Q: What does r2SCAN meta-GGA give for AgRu5Sc6 (#71)?
A: The imaginary part of the interband dielectric function at 0.5 eV is 54, the imaginary part of the interband dielectric function at 0.75 eV is 28, the imaginary part of the interband dielectric function at 1 eV is 24, the imaginary part of the interband dielectric function at 1.25 eV is 18, the imaginary part of the interband dielectric function at 1.5 eV is 14 and the imaginary part of the interband dielectric function at 2 eV is 14.

Q: What does r2SCAN shifted to the HSE06 gap give for ZnCrPuO6 (P-31c)?
A: The real part of the refractive index at 589 nm with the electric field perpendicular to c is 2.99 and the refractive index along the c axis at 589 nm is 2.24.

Task: estimate the r2SCAN+rVV10 result for C12H10Cl2N2Zn (#2).
Answer: n(C 2p) per atom summed over filled states 2.8, VBM-referenced center of mass of the occupied C 2p partial DOS -4.90 eV, n(Cl 3p) per atom summed over filled states 5.7 and VBM-referenced center of mass of the occupied Cl 3p partial DOS -1.26 eV

Task: estimate the r2SCAN shifted to the HSE06 gap result for RbNpO2(CO3) (Pmn21).
Answer: direct absorption onset at α = 1 μm⁻¹ 4.07 eV, calculated optical absorption onset relative to E_g 0.10 eV, direct absorption onset at α = 10 μm⁻¹ 7.24 eV, direct absorption coefficient at 589 nm 0.00 per μm and theoretical maximum power conversion efficiency of a 0.5 μm thick solar cell from direct absorption 0.0 %

Task: estimate the HSE06 hybrid DFT result for BiNpO6Tl2 (#225).
Answer: calculated E_g^dir 1.96 eV, calculated SOC-corrected band gap 1.48 eV and calculated E_g^dir (with SOC) 1.57 eV

Task: estimate the r2SCAN meta-GGA result for Y6VO12 (R-3).
Answer: intraband plasma frequency 0.72 eV, root-mean-square Fermi velocity 0.72 ×10⁵ m/s, interconnect figure of merit ρλ 74.7 ×10⁻¹⁶ Ω m², ħω_p,min 0.61 eV, plasma frequency along the direction where it is highest 0.76 eV and ρ × λ (best axis) 65.1 ×10⁻¹⁶ Ω m²

Q: What does r2SCAN meta-GGA give for Ni2Si2Sr (#63)?
A: The mean atoms-in-molecules (AIM) basin volume for Sr is 19.2 Å³, the mean atoms-in-molecules (AIM) basin volume for Ni is 15.8 Å³ and the mean atoms-in-molecules (AIM) basin volume for Si is 19.6 Å³.

Q: What does r2SCAN meta-GGA give for Y3Zn (#71)?
A: The mean atoms-in-molecules (AIM) basin volume for Y is 23.9 Å³ and the mean atoms-in-molecules (AIM) basin volume for Zn is 34.5 Å³.

Task: estimate the r2SCAN meta-GGA result for B2CeCs2O6 (#166).
Answer: n(Cs 5p) per atom summed over filled states 5.9, VBM-referenced center of mass of the occupied Cs 5p partial DOS -6.97 eV, n(Ce 5d) per atom summed over filled states 1.5, VBM-referenced center of mass of the occupied Ce 5d partial DOS -3.51 eV, n(Ce 4f) per atom summed over filled states 0.9 and VBM-referenced center of mass of the occupied Ce 4f partial DOS -1.77 eV

Task: estimate the r2SCAN meta-GGA result for AgHfTi (#129).
Answer: atomic volume 18.7 A^3/atom

Task: estimate the r2SCAN meta-GGA result for O4Pt2Y (#88).
Answer: intraband plasma frequency 3.64 eV, root-mean-square Fermi velocity 5.14 ×10⁵ m/s, interconnect figure of merit ρλ 26.7 ×10⁻¹⁶ Ω m², ħω_p,min 0.30 eV, plasma frequency along the direction where it is highest 4.46 eV and ρ × λ (best axis) 18.0 ×10⁻¹⁶ Ω m²

Task: estimate the r2SCAN meta-GGA result for Sc2SeTe (#187) (remark: metallic, and in good metals electrons carry most of the heat).
Answer: electronic thermal conductivity from the Wiedemann–Franz law at 300 K 14 W m-1 K-1, B/G 1.67, speed of longitudinal sound waves 5.03 km/s, shear sound velocity 2.90 km/s, mean acoustic wave velocity 3.22 km/s, θ_D 337 K and minimum phonon thermal conductivity 0.74 W m-1 K-1

Task: estimate the r2SCAN meta-GGA result for AgCrHfS4 (#74).
Answer: m_h* (∥ b) 0.85 m_e, hole effective mass along the c axis 0.95 m_e and hole eff. mass (a direction) 1.0 m_e

Task: estimate the r2SCAN meta-GGA result for RhBiAs (P21/c).
Answer: n(Rh 4d) per atom summed over filled states 8.3, mean energy of the filled rhodium 4d states measured from the Fermi level -3.01 eV, n(Bi 6s) per atom summed over filled states 1.8, mean energy of the filled bismuth 6s states measured from the Fermi level -11.06 eV, n(Bi 6p) per atom summed over filled states 3.0 and mean energy of the filled bismuth 6p states measured from the Fermi level -3.07 eV

Q: What does r2SCAN meta-GGA give for CaLaMg2 (Fm-3m)?
A: The heat of formation is -0.12 eV atom⁻¹.

Task: estimate the r2SCAN+rVV10 result for C6H8Cl2N2Pd (#13).
Answer: energy separation between the two highest valence bands 0.93 eV

Task: estimate the r2SCAN shifted to the HSE06 gap result for KGa(CO3)2 (R-3).
Answer: real part of the refractive index at 589 nm with the electric field perpendicular to c 1.69 and refractive index along the c axis at 589 nm 1.51

Task: estimate the r2SCAN+rVV10 result for C20H20CoN6O10 (#2).
Answer: m_n* at 17° to the bc-plane normal 4.1 m_e and effective mass of electrons at an angle of 17° to the crystallographic b axis 12 m_e

Task: estimate the r2SCAN meta-GGA result for AcN3Np (#167).
Answer: minimum Np–N interatomic distance 2.16 angstrom and minimum Ac–N interatomic distance 2.68 angstrom

Q: What does r2SCAN meta-GGA give for NiY4Zn (#216)?
A: The mean Bader effective charge Q_B of Y is 1.09 e, the mean Bader effective charge Q_B of Ni is -2.44 e and the mean Bader effective charge Q_B of Zn is -1.53 e.

Task: estimate the r2SCAN meta-GGA result for Co6Sc12Zn (#204).
Answer: incompressibility 73 GPa

Task: estimate the r2SCAN+rVV10 result for AuSb2Te (R-3m) (remark: metallic, and in good metals electrons carry most of the heat).
Answer: B/G 3.59, speed of longitudinal sound waves 3.35 km/s, shear sound velocity 1.51 km/s, mean acoustic wave velocity 1.70 km/s, θ_D 171 K and minimum phonon thermal conductivity 0.40 W m-1 K-1

Q: What does r2SCAN meta-GGA give for CoPd3 (#25)?
A: The site-resolved magnetic moment (Co) is 2.33 Bohr magnetons.
As measured, CoPd3 (phase not stated) has an ordered moment of 2 μB (for Co, neutron diffraction).

Task: estimate the r2SCAN+rVV10 result for Tl2TaCl4F2 (C2/m).
Answer: magnitude of m_s(Ta) with SOC 0.32 Bohr magnetons